First-principles data

1. gas-phase reaction [IrCl(cod)]2 → 2 IrCl(cod), cod: 1,5-cyclooctadiene: ωB97M(2)//PBE0-D3(BJ) (remark: not checked against measurements) ΔH_diss at 298 K 266.7 kJ/mol
2. loss of one H atom from adsorbed CH3C(CH3)C(CH3)CH3 to the Ru(10-11) surface, leaving CH3C(CH2)C(CH3)CH3* and H*: RPBE//rev-vdW-DF2 ETS − E(gas-phase reactant) 0.74 eV